DFT results

compound & method & remark & result \\
\hline
Immm Na$_2$PtO$_2$(001)/F$\bar{4}$3m SiC(110) stack & r2SCAN+rVV10 & - & interface separation energy 2.27 J m⁻²; shortest interfacial contact distance 1.84 Å; interface dipole -5.27 eV \\
I4$_1$/a SrMoO$_4$(001)/P6$_3$mc ZnO(11$\bar{2}$0) stack & r2SCAN+rVV10 & - & interface separation energy 1.23 J m⁻²; shortest interfacial contact distance 2.00 Å; interface dipole -0.221 eV \\
P6$_3$/mmc NiSb(10$\bar{1}$0)/P6$_3$/mmc MoTe$_2$(0001) stack & r2SCAN+rVV10 & this method failed a lab check: work of separation & interface separation energy 0.348 J m⁻² \\
Fm-3m BaO(100) on Fm-3m Ba2MgWO6(100) & r2SCAN+rVV10 & - & interface separation energy 2.84 J m⁻²; shortest interfacial contact distance 1.97 Å; interface dipole -2.25 eV \\
Ia$\bar{3}$ Sc$_2$O$_3$(110)/Ia$\bar{3}$ In$_2$O$_3$(110) stack & r2SCAN+rVV10 & - & interface separation energy 3.03 J m⁻²; shortest interfacial contact distance 2.08 Å; interface dipole -0.790 eV \\
I4/mmm Bi$_2$O$_2$Se(103)/C2 BaTi$_2$O$_5$(001) stack & r2SCAN+rVV10 & - & interface separation energy 0.804 J m⁻²; shortest interfacial contact distance 2.18 Å; interface dipole 1.05 eV \\
P4$_1$2$_1$2 SiO$_2$(001)/Pnma NdBO$_3$(101) stack & r2SCAN+rVV10 & - & interface separation energy 2.07 J m⁻²; shortest interfacial contact distance 1.69 Å; interface dipole 4.60 eV \\
I4/mmm Ba$_2$PbO$_4$(001)/Pm$\bar{3}$m BaZrO$_3$(100) stack, coincidence cell 2 & r2SCAN+rVV10 & - & interface separation energy 0.992 J m⁻²; shortest interfacial contact distance 2.08 Å; interface dipole -2.02 eV \\